DFT results

crystal	case	method	remark	result
cyclo[CH(SiCl3)CHCHCHCH] adsorbed on Si/Ti-terminated Ti5Si3(0001)	-	rev-vdW-DF2	the program warned about an electronic state	maximum C–C bond distance in the adsorbate 1.54 Å
CH3CH(CH3)OH adsorbed at Ir(111) with 2.5 nm⁻² of pre-adsorbed Me-amd	1.61 nm² cell, Me-amd: N,N'-dimethylacetamidinate	rev-vdW-DF2	-	maximum C–C bond distance in the adsorbate 1.53 Å; intra-adsorbate C–O bond length 1.44 Å